{"formula": "C16H12CoO6", "sg": "P21/c", "xc": "r²SCAN+rVV10", "elastic tensor component C11 [GPa]": 127, "elastic tensor component C12 [GPa]": 27.4, "elastic tensor component C13 [GPa]": 48.1, "elastic tensor component C22 [GPa]": 24.9, "elastic tensor component C23 [GPa]": 24.3, "elastic tensor component C33 [GPa]": 43.0}
{"formula": "orthorhombic Ti₂Ni₂SrO₇", "sg": "No. 42", "xc": "r²SCAN+U", "elastic tensor component C11 [GPa]": 266, "elastic tensor component C12 [GPa]": 102, "elastic tensor component C13 [GPa]": 66.4, "elastic tensor component C22 [GPa]": 256, "elastic tensor component C23 [GPa]": 98.6, "elastic tensor component C33 [GPa]": 237}
{"formula": "monoclinic Zr₂MgSe₄", "sg": "No. 10", "xc": "r2SCAN meta-GGA", "elastic tensor component C46 [GPa]": 5.5}
{"formula": "tetragonal IrRh₃La₂Ge₄", "sg": "No. 115", "xc": "r2SCAN meta-GGA", "elastic tensor component C11 [GPa]": 230, "elastic tensor component C12 [GPa]": 98.8, "elastic tensor component C13 [GPa]": 89.6, "elastic tensor component C33 [GPa]": 167, "elastic tensor component C44 [GPa]": 83.2, "elastic tensor component C66 [GPa]": 100}
{"formula": "monoclinic AsS₂", "sg": "No. 5", "xc": "r²SCAN+rVV10", "elastic tensor component C11 [GPa]": 101, "elastic tensor component C12 [GPa]": 22.5, "elastic tensor component C13 [GPa]": 14.1, "elastic tensor component C22 [GPa]": 27.2, "elastic tensor component C23 [GPa]": 5.5, "elastic tensor component C33 [GPa]": 23.0}
{"formula": "K4Na2Pd(HIO6)2·8H2O", "sg": "P-1", "xc": "r2SCAN meta-GGA", "elastic tensor component C24 [GPa]": 3.2, "elastic tensor component C25 [GPa]": 2.9, "elastic tensor component C26 [GPa]": -1.8, "elastic tensor component C34 [GPa]": 11.0, "elastic tensor component C35 [GPa]": 0.1, "elastic tensor component C36 [GPa]": 2.3}
{"formula": "tetragonal InPd₄Mg₅", "sg": "No. 123", "xc": "r2SCAN meta-GGA", "elastic tensor component C11 [GPa]": 102, "elastic tensor component C12 [GPa]": 70.9, "elastic tensor component C13 [GPa]": 70.2, "elastic tensor component C33 [GPa]": 102, "elastic tensor component C44 [GPa]": 42.3, "elastic tensor component C66 [GPa]": 47.5}
{"formula": "orthorhombic K₂HI₂O₆Cl", "sg": "No. 29", "xc": "r2SCAN meta-GGA", "elastic tensor component C44 [GPa]": 14.5, "elastic tensor component C55 [GPa]": 14.4, "elastic tensor component C66 [GPa]": 18.9}
{"formula": "monoclinic IrMg", "sg": "No. 12", "xc": "r2SCAN meta-GGA", "elastic tensor component C11 [GPa]": 232, "elastic tensor component C12 [GPa]": 81.9, "elastic tensor component C13 [GPa]": 92.0, "elastic tensor component C22 [GPa]": 314, "elastic tensor component C23 [GPa]": 96.9, "elastic tensor component C33 [GPa]": 199}
{"formula": "trigonal AlPdLiF₆", "sg": "No. 163", "xc": "r2SCAN meta-GGA", "elastic tensor component C11 [GPa]": 146, "elastic tensor component C12 [GPa]": 60.8, "elastic tensor component C13 [GPa]": 69.7, "elastic tensor component C33 [GPa]": 124, "elastic tensor component C44 [GPa]": 60.5, "elastic tensor component C15 [GPa]": 20.0}
{"formula": "triclinic Ni₂Ti₃VP₆O₂₄", "sg": "No. 1", "xc": "r²SCAN+U", "elastic tensor component C11 [GPa]": 197, "elastic tensor component C12 [GPa]": 109, "elastic tensor component C13 [GPa]": 110, "elastic tensor component C22 [GPa]": 227, "elastic tensor component C23 [GPa]": 109, "elastic tensor component C33 [GPa]": 234}
{"formula": "cubic Mn₅CuTe₈", "sg": "No. 216", "xc": "r²SCAN+rVV10", "elastic tensor component C11 [GPa]": 67.2, "elastic tensor component C12 [GPa]": 48.2, "elastic tensor component C44 [GPa]": 18.4}
{"formula": "hexagonal GaAgNb₄C₂", "sg": "No. 187", "xc": "r2SCAN meta-GGA", "elastic tensor component C11 [GPa]": 309, "elastic tensor component C12 [GPa]": 115, "elastic tensor component C13 [GPa]": 121, "elastic tensor component C33 [GPa]": 262, "elastic tensor component C44 [GPa]": 64.6}
{"formula": "monoclinic VTaTi₂C₄", "sg": "No. 10", "xc": "r2SCAN meta-GGA", "elastic tensor component C46 [GPa]": 16.9}
{"formula": "rhombohedral CaPdB₂O₆", "sg": "No. 148", "xc": "r2SCAN meta-GGA", "elastic tensor component C15 [GPa]": -13.3}
{"formula": "trigonal Sn₂CoBa₃O₉", "sg": "No. 164", "xc": "r²SCAN+U", "elastic tensor component C11 [GPa]": 280, "elastic tensor component C12 [GPa]": 97.6, "elastic tensor component C13 [GPa]": 85.0, "elastic tensor component C33 [GPa]": 291, "elastic tensor component C44 [GPa]": 79.1, "elastic tensor component C14 [GPa]": 16.6}
{"formula": "tetragonal Zn₄Au₅Pd", "sg": "No. 123", "xc": "r2SCAN meta-GGA", "remark": "elastically unstable", "elastic tensor component C11 [GPa]": 139, "elastic tensor component C12 [GPa]": 142, "elastic tensor component C13 [GPa]": 142, "elastic tensor component C33 [GPa]": 149, "elastic tensor component C44 [GPa]": 55.3, "elastic tensor component C66 [GPa]": 57.2}
{"formula": "hexagonal Co₂Y₂Te", "sg": "No. 194", "xc": "r2SCAN meta-GGA", "elastic tensor component C11 [GPa]": 135, "elastic tensor component C12 [GPa]": 55.4, "elastic tensor component C13 [GPa]": 53.4, "elastic tensor component C33 [GPa]": 152, "elastic tensor component C44 [GPa]": 44.6}
{"formula": "hexagonal Rh₃Ni₂Sr", "sg": "No. 191", "xc": "r2SCAN meta-GGA", "elastic tensor component C11 [GPa]": 230, "elastic tensor component C12 [GPa]": 100, "elastic tensor component C13 [GPa]": 107, "elastic tensor component C33 [GPa]": 263, "elastic tensor component C44 [GPa]": 76.0}
{"formula": "monoclinic Cr₂OSe", "sg": "No. 11", "xc": "r2SCAN meta-GGA", "elastic tensor component C44 [GPa]": 8.8, "elastic tensor component C55 [GPa]": 45.9, "elastic tensor component C66 [GPa]": 9.9, "elastic tensor component C15 [GPa]": -10.4, "elastic tensor component C25 [GPa]": -20.2, "elastic tensor component C35 [GPa]": -25.7}
{"formula": "orthorhombic MnZr₃", "sg": "No. 63", "xc": "r2SCAN meta-GGA", "elastic tensor component C11 [GPa]": 146, "elastic tensor component C12 [GPa]": 54.7, "elastic tensor component C13 [GPa]": 69.1, "elastic tensor component C22 [GPa]": 139, "elastic tensor component C23 [GPa]": 72.6, "elastic tensor component C33 [GPa]": 115}
{"formula": "rhombohedral AgPd₂Fe", "sg": "No. 166", "xc": "r2SCAN meta-GGA", "elastic tensor component C11 [GPa]": 228, "elastic tensor component C12 [GPa]": 112, "elastic tensor component C13 [GPa]": 106, "elastic tensor component C33 [GPa]": 260, "elastic tensor component C44 [GPa]": 43.0, "elastic tensor component C14 [GPa]": 23.3}
{"formula": "(C4H4N2)(C6H2O2F4)", "sg": "P-1", "xc": "r²SCAN+rVV10", "elastic tensor component C44 [GPa]": 23.7, "elastic tensor component C55 [GPa]": 5.4, "elastic tensor component C66 [GPa]": 5.3, "elastic tensor component C14 [GPa]": -3.1, "elastic tensor component C15 [GPa]": 0.9, "elastic tensor component C16 [GPa]": -0.6}
{"formula": "monoclinic HfNF", "sg": "No. 14", "xc": "r2SCAN meta-GGA", "elastic tensor component C46 [GPa]": 0.1}